| formula | system | method | remark | result |
|---|---|---|---|---|
| amorphous SiO₂ bearing 4.1 OH groups per square nanometer | surface O atom (bonded to Si; accepting 2 H bonds from O; 0.6 Å below the adsorbate-free surface's top heavy atom) beside reacted 1,3-dimethylimidazol-2-ylidene (turned into C5H9N2 (with H from the slab, with no bond to the surface)), coverage = 0.69/nm2 | PBEsol ΔSCF on r2SCAN+rVV10 geometries | its lab check passed, but had no case like this; one small patch, and a learned potential made the glass; the surface is metastable, as it has a lower form; other products may be lower | O 1s BE (vs. E_vac of the adsorbate-free surface, one-point calibration to experiment) 535.63 eV; O 1s binding energy shift relative to the substrate peak -2.53 eV |
| amorphous Al₂O₃ bearing 7.2 OH groups per square nanometer | surface O atom (bonded to 2 Al, and to N of the adsorbate; 2.4 Å below the adsorbate-free surface's top heavy atom) beside intact adsorbed NH, coverage = 0.90/nm2 | PBEsol ΔSCF on r2SCAN+rVV10 geometries | one small patch, and a learned potential made the glass; the surface is metastable, as it has a lower form; at best metastable, as a reacted form is lower; a bond of the surface opens | O 1s BE (vs. E_vac of the adsorbate-free surface, one-point calibration to experiment) 537.72 eV; O 1s binding energy shift relative to the substrate peak 1.68 eV |
| amorphous InGaZnO₄ bearing 6.9 OH groups per square nanometer | O atom (in HMgO; bonded to H and Mg, and to Zn of the surface) of the adsorbed product of the step O-Mg(C5H5)* + H2O → O-Mg(OH)* + CpH (earlier: MgCp2 binds at O-H and loses Cp as CpH), coverage = 0.86/nm2 | PBEsol ΔSCF on r2SCAN+rVV10 geometries | its lab check passed, but had no case like this; one small patch, and a learned potential made the glass; the surface is metastable, as it has a lower form; the product may have lower forms | O 1s BE (vs. E_vac of the adsorbate-free surface, one-point calibration to experiment) 536.10 eV; O 1s binding energy shift relative to the substrate peak 1.46 eV |
| (0001) face of ruthenium with 25% of its hcp hollows filled by oxygen in a 2×2 superstructure | O atom (bonded to H and C; donating 2 H bonds to O) of intact adsorbed acetylacetone (enol), coverage = 0.99/nm2 | r2SCAN ΔSCF on r2SCAN+rVV10 geometries | its lab check passed, but had no case like this | O 1s XPS peak position on a Fermi-referenced binding-energy scale calibrated with one measured line 533.16 eV |
| hydroxylated monoclinic HfO2(-111), with 2.3 terminal OH and 2.3 bridging OH per nm² | O atom (in HHfI2O; bonded to H and Hf, and to Hf of the surface) of the adsorbed product of the step O-HfI3* + H2O → O-HfI2(OH)* + HI (earlier: HfI4 binds at O-H and loses I as HI), coverage 0.76 per nm² | PBEsol ΔSCF on r2SCAN+rVV10 geometries | its lab check passed, but had no case like this; the product may have lower forms | O 1s BE (vs. E_vac of the adsorbate-free surface, one-point calibration to experiment) 536.90 eV; O 1s binding energy shift relative to the substrate peak 1.55 eV |
| Mo(110)-(2×1) with 0.5 ML of O in threefold hollow sites | surface O atom (bonded to H and 3 Mo; 0.2 Å above the adsorbate-free surface's top heavy atom) beside reacted hexafluoroacetylacetone (enol) (split into C5HF6O2 (on Mo) and H (on O)), coverage = 0.89/nm2 | RPBE ΔSCF on r2SCAN+rVV10 geometries | its lab check passed, but had no case like this; other products may be lower | O 1s XPS peak position on a Fermi-referenced binding-energy scale calibrated with one measured line 532.30 eV |
| Mo(110)–amorphous Al₂O₃–Mo(110) junction with O added at an areal density of 6.2 nm⁻² | O atom (bonded to 1 Al at 1.88 Å and 3 Mo at 2.06 to 2.17 Å; 1.2 Å outside the electrode's outer plane) in a stack | PBEsol ΔSCF on r2SCAN geometries | atoms' shifts narrowly missed their lab check; one small model of the interface; the stack has a lower, rebuilt form; the oxide's binding energies are probably too high | Fermi-level-referenced O 1s binding energy (calibrated with one measured line) 531.15 eV |
| amorphous SiO₂ with a monoclinic ZrO₂(001) overlayer | mean line of the regular O atoms inside the amorphous SiO2 in a stack | PBEsol ΔSCF on HSE06 geometries | one small model of the interface; includes this model's interface dipole | core-level O 1s binding energy (from the valence band maximum of monoclinic ZrO2, calibrated to one measured line) 530.31 eV |